Calculated properties

rVV10 predicts that HfSTe (space group C2/m, #12) has a heat of formation of -1.19 eV/atom. OFR2 predicts that Sc2PBi (space group P6_3/mmc, #194) has a heat of formation of -1.18 eV/atom. HSE06 gives Cu2Ag (space group P4/nmm) a heat of formation of 0.15 eV/atom. GGA-PBEsol gives Ta3MoAu2 (space group Amm2, #38) a heat of formation of -0.08 eV/atom.